We ran r²SCAN on Ba₃Hf₂O₇ (I4/mmm, tetragonal) and found that its average electron effective mass is 0.52 m0. We ran mBEEF on ordered BaAs₂.₅P₀.₅ (Cm, monoclinic) and found that its average electron effective mass is 0.42 m0. We ran HISS on NiV₂F₁₂ (P1̄, triclinic) (remark: doubtful) and found that its average electron effective mass is 7.65 m0. We ran GGA-PBEsol on Cs₄Ca₄AsPSb₂ (I4mm, tetragonal) and found that its average electron effective mass is 0.23 m0. We ran SG4 on Ca₅MgTe₅S (Cm, monoclinic) (remark: doubtful) and found that its average electron effective mass is 0.37 m0. When a two-dimensional (2D) nanosheet of HfTeSe₄ (C2/m, monoclinic) (3 layers thick) is calculated with LDA, the average electron effective mass is 0.12 m0. We ran GGA-PBEsol on Ga₂MnWO₈ (Cmmm, orthorhombic) and found that its average electron effective mass is 0.52 m0. When Sn₆B₃O₉Br₂Cl (R3, rhombohedral) is calculated with GGA-PBEsol (remark: doubtful), the average electron effective mass is 1.01 m0. We ran LDA on Al₃Ga₃PAs₅ (R3, rhombohedral) and found that its average electron effective mass is 0.08 m0. We ran HISS on RaSrCdSb₂ (Cmc2₁, orthorhombic) and found that its average electron effective mass is 0.27 m0. We ran r²SCAN on Mg₂Cd₂ZnS₃Se₂ (Cm, monoclinic) and found that its average electron effective mass is 0.20 m0. When a sheet of CaPb2O2Cl2 (C2/m) (2 layers) is calculated with r2SCAN+rVV10, the average electron effective mass is 0.44 m0. When Ba₄Si₂SeS₇ (P1, triclinic) is calculated with r²SCAN, the average electron effective mass is 0.85 m0. We ran r²SCAN on MgCd₂Zn₂S₅ (Cm, monoclinic) and found that its average electron effective mass is 0.20 m0. We ran r²SCAN on LiCuAg2ZrSe4 (P-42m) and found that its average electron effective mass is 0.30 m0. We ran PBEsol+U on TaVP₂O₁₀ (P4mm, tetragonal) and found that its average electron effective mass is 1.71 m0.